Compound; Symmetry; System; Functional; Mean binding energy of Mg in the voids [eV per atom]; Mean voltage on filling with Mg [V]; Swelling on filling with Mg [%]; Energy above rivals once filled with Mg [meV per atom]; Mean voltage of filling it with Mg [V]
MnVO3(AsO4); P1; element: Mg; r2SCAN+U; 6.65; 3.32; 12.8; -1; 3.32